r2SCAN meta-GGA run on Fe₁₀Si (No. 12), (010) slab, Fe₁₀Si termination above Fe₁₀Si finished: tensile surface stress averaged over directions = 1.6 N/m
r2SCAN meta-GGA run on Zr2N2Se (P63/mmc), (10-10) surface, ending in half a plane of Se over ZrN finished: tensile surface stress averaged over directions = 1.6 N/m
r2SCAN meta-GGA run on Au₄Ga₃ (No. 139), (110) slab, Au₄Ga₃ termination above Au₄Ga₃ finished: tensile surface stress averaged over directions = 2.2 N/m
r2SCAN meta-GGA run on Co₂Ge₄Y₃ (No. 12), (100) slab, a half-occupied layer of Y termination above Ge finished: tensile surface stress averaged over directions = 1.2 N/m